Pm-3m TmAu(110) on R3m BaTiO3(11-20) was studied in r2SCAN+rVV10, where its shortest film–substrate distance equals 2.06 Å and its interfacial dipole equals 0.112 eV.

the In(101) [I4/mmm]/ZrTe(11-20) [P-6m2] interface was studied in r2SCAN+rVV10, where its work of separation per unit area equals 1.28 J m⁻², its shortest film–substrate distance equals 2.99 Å and its junction contact potential equals 0.273 eV.

Within r2SCAN, Cu3Sn (space group P63/mmc, hexagonal) is found to have a magnetic moment per atom of 0.00 μB per atom.

P4/mmm MnPt(110) on Fm-3m Na2Se(111) was studied in r2SCAN+rVV10 (remark: this method failed a lab check: work of separation), where its work of separation per unit area equals 0.720 J m⁻².

Within r2SCAN+rVV10, P63cm GdInO3(10-10) on F-43m GaN(100) is found to have a work of separation per unit area of 3.06 J m⁻², a shortest film–substrate distance of 1.80 Å and an interfacial dipole of -0.255 eV.

Si(100) [Fd-3m]/YScO3(100) [Pnma], coincidence cell 3 was studied in r2SCAN+rVV10 with HSE06 band edges, where its valence band offset (Si relative to YScO3) equals 3.75 eV and its conduction band offset (Si relative to YScO3) equals -1.43 eV.

Within r2SCAN+rVV10 with HSE06 band edges, Rb2P3(011) [Fmmm]/LiH(100) [Fm-3m] is found to have a valence band offset (Rb2P3 relative to LiH) of 1.57 eV and a conduction band offset (Rb2P3 relative to LiH) of -1.03 eV.

Within r2SCAN+rVV10 with HSE06 band edges, the Ni(111) [Fm-3m]/Ag2BaS2(0001) [P-3m1] interface (remark: this method failed a lab check: a barrier's change between two metals on one substrate) is found to have a ΦBn of 0.625 eV and a ΦBp of 1.36 eV.